DFT results

- LiBF4 [#9]: r2SCAN clamped-ion dielectric permittivity ε(∞) 1.60
- CoBaNaH6 [#186]: r2SCAN clamped-ion dielectric permittivity ε(∞) 3.96, frequency of the lowest Γ-point optical mode 59 cm⁻¹, highest Γ-point phonon frequency including LO–TO splitting 1840 cm⁻¹
- Pb2TeSe [#166]: LDA clamped-ion dielectric permittivity ε(∞) 29.15, frequency of the lowest Γ-point optical mode 49 cm⁻¹, highest Γ-point phonon frequency including LO–TO splitting 133 cm⁻¹, average Pb BEC 5.50 e, greatest of the three principal refractive indices 5.42
- Ta2AgLaO7 [#119]: r2SCAN clamped-ion dielectric permittivity ε(∞) 4.35, frequency of the lowest Γ-point optical mode 44 cm⁻¹, highest Γ-point phonon frequency including LO–TO splitting 906 cm⁻¹, average frequency of the IR-active modes 97 cm⁻¹
- Y2Be3Si9O24 [P6/m]: r2SCAN clamped-ion dielectric permittivity ε(∞) 2.45, frequency of the lowest Γ-point optical mode 7 cm⁻¹, highest Γ-point phonon frequency including LO–TO splitting 1259 cm⁻¹
- Ga4SiS4 [#205]: r2SCAN clamped-ion dielectric permittivity ε(∞) 7.33
- MgCN2 [#194]: r2SCAN clamped-ion dielectric permittivity ε(∞) 3.21, frequency of the lowest Γ-point optical mode 37 cm⁻¹, highest Γ-point phonon frequency including LO–TO splitting 2286 cm⁻¹
- GaCdSbS [#160]: r2SCAN clamped-ion dielectric permittivity ε(∞) 9.21
- LaSbSiO6 [#149]: r2SCAN clamped-ion dielectric permittivity ε(∞) 3.58, frequency of the lowest Γ-point optical mode 122 cm⁻¹, highest Γ-point phonon frequency including LO–TO splitting 803 cm⁻¹, average frequency of the IR-active modes 165 cm⁻¹
- SnCs2O3 [#63]: r2SCAN clamped-ion dielectric permittivity ε(∞) 3.34, frequency of the lowest Γ-point optical mode 50 cm⁻¹, highest Γ-point phonon frequency including LO–TO splitting 673 cm⁻¹
- BiPO4 [#141]: r2SCAN clamped-ion dielectric permittivity ε(∞) 3.93, frequency of the lowest Γ-point optical mode 78 cm⁻¹, highest Γ-point phonon frequency including LO–TO splitting 1148 cm⁻¹
- LaTlBrCl3 [#26]: r2SCAN clamped-ion dielectric permittivity ε(∞) 4.15
- calcite-type InBO3 [#167]: r2SCAN clamped-ion dielectric permittivity ε(∞) 3.42, frequency of the lowest Γ-point optical mode 155 cm⁻¹, highest Γ-point phonon frequency including LO–TO splitting 1388 cm⁻¹
- AuK2As [#63]: r2SCAN clamped-ion dielectric permittivity ε(∞) 6.39, frequency of the lowest Γ-point optical mode 43 cm⁻¹, highest Γ-point phonon frequency including LO–TO splitting 225 cm⁻¹
- BiSbS2I2 [#31]: r2SCAN clamped-ion dielectric permittivity ε(∞) 8.05, frequency of the lowest Γ-point optical mode 17 cm⁻¹, highest Γ-point phonon frequency including LO–TO splitting 330 cm⁻¹, average frequency of the IR-active modes 17 cm⁻¹
- Cs2TeI4 [#123]: r2SCAN clamped-ion dielectric permittivity ε(∞) 3.70